First-principles data

compound & symmetry & functional & result \\
\hline
FeCo$_{8}$ & I4/mmm & r2SCAN, with independent particles & k (film, λ = 193 nm) 1.62; film RI at 193 nm 1.21; thickness for OD 3 at 193 nm 69 nm \\
perovskite gadolinium chromite & - & r2SCAN with the gap of HSE06, with independent particles & k (film, λ = 193 nm) 0.42; film RI at 193 nm 2.63 \\
ordered In$_{0.75}$Al$_{1.25}$O$_{3}$ & Ia-3d & r2SCAN with the gap of HSE06, with independent particles & k (film, λ = 193 nm) 0.36; film RI at 193 nm 2.12 \\
CrRh$_{3}$ & P-6m2 & r2SCAN, with independent particles & k (film, λ = 193 nm) 2.35; film RI at 193 nm 0.82; thickness for OD 3 at 193 nm 48 nm \\
DyZr$_{2}$ & Cmcm & r2SCAN, with independent particles & k (film, λ = 193 nm) 1.89; film RI at 193 nm 0.95; thickness for OD 3 at 193 nm 60 nm \\
ScSiH & Cmcm & r2SCAN, with independent particles & k (film, λ = 193 nm) 2.38; film RI at 193 nm 1.43 \\
chalcopyrite silver gallium selenide & - & r2SCAN+rVV10 with the gap of HSE06, with independent particles & k (film, λ = 193 nm) 1.62; film RI at 193 nm 2.42 \\
t-selenium & - & r2SCAN with the gap of HSE06, with independent particles & k (film, λ = 193 nm) 1.15; film RI at 193 nm 1.72 \\